| Compound | Space group | System | Theory | Remark | Result | experimental value |
|---|---|---|---|---|---|---|
| GaB5N3P3 | P-6m2 | - | rev-vdW-DF2 | - | mean atomic volume 13.2 A^3/atom | - |
| Ba2Mg2NiF10 | C2/m | - | PBE+U | - | largest atomic spin magnetic moment 1.840 μ_B | - |
| PbZnS2 | R3m | - | DFT (PBE) | - | harmonic mean of the directional hole effective masses 0.562 m_e | - |
| MoReS3Se | P3m1 | - | PBE+D3(BJ) | - | unit-cell parameter a 3.204 Å; cell parameter along the c axis 12.00 Å; crystal density 7.119 g/cc; average nearest-neighbour interatomic distance 2.417 Å | - |
| rutile SnO2 | P42/mnm | - | rigid-ion Morse (force field) | - | relative energy vs. the R32 polymorph -617.0 meV atom⁻¹ | - |
| TaSi5C3Ge3 | P3m1 | - | rev-vdW-DF2 | - | density of states N(E) averaged over approximately EF ± 0.4 eV 0.315 states/eV per atom | - |
| ThCoSn4 | Cmcm | on the lattice of ThCoGa4 | AM05 | - | density of states N(E) averaged over approximately EF ± 0.4 eV 0.504 states/eV per atom | - |
| BaCaCr2O6 | P4/mmm | (001) in-plane biaxial strain of -2% | DFT (PBEsol) | not the ground state; doubtful | magnetic moment 0.38 Bohr magnetons per atom | - |
| Y2ScInN4 | I-4m2 | +4.5% biaxial strain in (001), no Poisson relaxation | HSE06 hybrid DFT | - | computed energy gap 1.84 eV | - |
| AuAg2PdIn | R3m | - | SevenNet-l3i5 (machine-learned potential) | - | bulk modulus B0 94 GPa | - |
| W2Mo2S7Te | P3m1 | - | rev-vdW-DF2 | doubtful: the gap is so narrow that the bands may be inverted | harmonic mean of the directional hole effective masses 0.980 m_e | - |
| 4H-Ge | P63/mmc | (0001) in-plane biaxial strain of +2.4% | TPSS | - | wavenumber of the lowest-lying optical phonon at the Brillouin zone centre (negative if imaginary) 44.49 cm^-1 | - |
| Sr3HfZr2O9 | P4/mmm | ε_[001] = +2%, uniaxial | DFT (PBEsol) | - | mean atomic volume 14.2 A^3/atom | - |
| Pb4SnSe5 | I4/mmm | (001) in-plane biaxial strain of +0.8% | DFT-LDA | - | mean atomic volume 28.2 A^3/atom | - |
| La2VMoN4 | P-6m2 | - | DFT (PBEsol) | - | mean atomic volume 12.1 A^3/atom | - |
| CoPd3Ni2 | C2/m | ε_[001] = -3%, uniaxial | DFT-LDA | - | density of states N(E) averaged over approximately EF ± 0.2 eV 1.302 states/eV per atom; degree of spin polarisation around EF -69.53 %; largest atomic spin magnetic moment 1.849 μ_B; strain energy 9.445 meV atom⁻¹; applied uniaxial stress (σ > 0 for tension) -7.989 GPa | - |
| anatase TiO2 | I41/amd | - | DFT-LDA | - | computed energy gap 2.04 eV | band gap 3.2 eV (anatase, bulk value) |
| Cu3In | P-3m1 | 6 GPa | DFT-LDA | - | mean atomic volume 13.3 A^3/atom | - |
| AlInGa4N6 | Cm | under +0.75% shear between [100] and [010] | GFN1-xTB (tight binding) | - | strain energy 0.115 meV atom⁻¹; shear stress component 0.365 GPa | - |
| Ti2GaSeS2 | C2 | - | DFT (PBEsol) | - | density of states N(E) averaged over approximately EF ± 0.2 eV 0.650 states/eV per atom | - |
| Cu2SnP2Cl2 | Fmm2 | ε_[001] = +2.4%, uniaxial | PBE+D3(BJ) | - | mean atomic volume 20.9 A^3/atom | - |
| SnGe2Si3N8 | C2 | +2% biaxial strain in the (001) plane, other dimensions held | DFT (PBEsol) | - | strain energy 13.03 meV atom⁻¹; mean in-plane stress σ∥ (positive = tensile) 9.388 GPa | - |
| Ga2AlAs3 | P3m1 | - | PET-OMat-S (machine-learned potential) | - | G_Hill 39.41 GPa; E_Hill 97.52 GPa; C11 121.2 GPa; C12 35.95 GPa; C13 28.48 GPa; C33 128.2 GPa | - |
| CsCl-type CoSi | Pm-3m | - | r2SCAN meta-GGA | doubtful: it includes the strain energy of another functional's geometry | relative energy vs. the P213 polymorph 152.9 meV atom⁻¹ | - |
| ScAgOS | I-4m2 | - | r2SCAN meta-GGA | doubtful: it includes the strain energy of another functional's geometry | formation enthalpy -1.60 eV atom⁻¹ | - |
| zinc-blende GaAs | - | (001) in-plane biaxial strain of +1.5% | PET-OMat-S (machine-learned potential) | - | strain energy 3.129 meV atom⁻¹; mean in-plane stress σ∥ (positive = tensile) 1.403 GPa | - |
| MgSiAs2 | R-3m | (0001) in-plane biaxial strain of +3% | rSCAN | - | density of states N(E) averaged over approximately EF ± 0.2 eV 0.472 states/eV per atom; average Fermi velocity 5.537 10⁵ m/s; strain energy 17.08 meV atom⁻¹; mean in-plane stress σ∥ (positive = tensile) 4.364 GPa | - |
| GeSi2 | P-3m1 | (0001) in-plane biaxial strain of -1% | GFN1-xTB (tight binding) | without LO-TO splitting | highest phonon wavenumber at q = 0 (without LO–TO splitting) 451 cm^-1 | - |
| SiGeN2O | Cc | ε_[100] = +2%, uniaxial | DFT (PBE) | - | strain energy 3.320 meV atom⁻¹; applied uniaxial stress (σ > 0 for tension) 4.171 GPa | - |
| Cd3ZnS4 | Pm | - | PET-MAD-S 1.6 (machine-learned potential) | - | formation enthalpy -0.87 eV atom⁻¹ | - |
| Cu3S2Se | P-6m2 | - | SevenNet-l3i5 (machine-learned potential) | - | mean atomic volume 18.1 A^3/atom | - |
| HfTiS2Se2 | - | sheet, -0.8% biaxial strain in its plane | DFT (PBEsol) | - | strain energy 1.367 meV atom⁻¹; mean normal membrane stress (tension positive) -0.748 N/m | - |